DFT results

1. monoclinic ZnGaInO4 (space group P2/m), substitutional rhodium on the gallium site (Rh_{Ga}), Ga and Zn ordered in rows, charge +1, spin 1/2, about Cs symmetry, nucleus: Rh with 5 O at 1.86 to 2.05 Å, part of the defect and with the most spin: r2SCAN on HSE06 geometries (remark: transition-metal guests' couplings missed their lab check; the orbital term is left out, and may be large) isotropic ¹⁰³Rh hyperfine coupling a 47.6 MHz, axial ¹⁰³Rh hyperfine coupling b (A∥ = a + 2b) 21.6 MHz